Calculated properties

Task: estimate the r²SCAN+rVV10 result for BaCuSnAs₂ (C2/m).
Answer: ωp 2.34 eV, rms Fermi velocity ⟨v_F²⟩^(1/2) 3.45 ×10⁵ m/s, figure of merit ρ0λ 34.8 ×10⁻¹⁶ Ω m², minimum plasma energy ħω_p 1.79 eV, largest principal plasma frequency 2.91 eV and ρλ along the most favorable axis 23.7 ×10⁻¹⁶ Ω m²

Task: estimate the r²SCAN result for La₃YCo (C2/m).
Answer: ωp 2.31 eV, rms Fermi velocity ⟨v_F²⟩^(1/2) 2.61 ×10⁵ m/s, figure of merit ρ0λ 26.3 ×10⁻¹⁶ Ω m², minimum plasma energy ħω_p 2.04 eV, largest principal plasma frequency 2.61 eV and ρλ along the most favorable axis 21.0 ×10⁻¹⁶ Ω m²

Task: estimate the r²SCAN result for Y₃Mg₃IrCuZn (P-6).
Answer: ωp 3.65 eV, rms Fermi velocity ⟨v_F²⟩^(1/2) 3.58 ×10⁵ m/s, figure of merit ρ0λ 15.0 ×10⁻¹⁶ Ω m², minimum plasma energy ħω_p 3.10 eV, largest principal plasma frequency 4.55 eV and ρλ along the most favorable axis 9.36 ×10⁻¹⁶ Ω m²

Q: What does r²SCAN give for Fe₄Rh₃ (I4/mmm)?
A: The ωp is 5.43 eV, the rms Fermi velocity ⟨v_F²⟩^(1/2) is 5.11 ×10⁵ m/s, the figure of merit ρ0λ is 10.8 ×10⁻¹⁶ Ω m², the minimum plasma energy ħω_p is 4.79 eV, the largest principal plasma frequency is 5.72 eV and the ρλ along the most favorable axis is 8.85 ×10⁻¹⁶ Ω m².

Q: What does r²SCAN give for CaYIn (P3m1)?
A: The ωp is 1.65 eV, the rms Fermi velocity ⟨v_F²⟩^(1/2) is 4.02 ×10⁵ m/s, the figure of merit ρ0λ is 77.8 ×10⁻¹⁶ Ω m², the minimum plasma energy ħω_p is 1.58 eV, the largest principal plasma frequency is 1.69 eV and the ρλ along the most favorable axis is 74.7 ×10⁻¹⁶ Ω m².

Task: estimate the r²SCAN result for Y3Ru2Ga9 (Immm).
Answer: ωp 2.41 eV, rms Fermi velocity ⟨v_F²⟩^(1/2) 3.54 ×10⁵ m/s, figure of merit ρ0λ 35.3 ×10⁻¹⁶ Ω m², minimum plasma energy ħω_p 1.68 eV, largest principal plasma frequency 3.02 eV and ρλ along the most favorable axis 23.6 ×10⁻¹⁶ Ω m²

Task: estimate the r²SCAN result for ScMoGa (Imma).
Answer: ωp 4.02 eV, rms Fermi velocity ⟨v_F²⟩^(1/2) 4.11 ×10⁵ m/s, figure of merit ρ0λ 13.5 ×10⁻¹⁶ Ω m², minimum plasma energy ħω_p 3.06 eV, largest principal plasma frequency 5.12 eV and ρλ along the most favorable axis 9.14 ×10⁻¹⁶ Ω m²

Q: What does r²SCAN give for Ta₂NbPt₃ (Pmma)?
A: The ωp is 4.81 eV, the rms Fermi velocity ⟨v_F²⟩^(1/2) is 5.61 ×10⁵ m/s, the figure of merit ρ0λ is 12.7 ×10⁻¹⁶ Ω m², the minimum plasma energy ħω_p is 3.25 eV, the largest principal plasma frequency is 6.45 eV and the ρλ along the most favorable axis is 7.74 ×10⁻¹⁶ Ω m².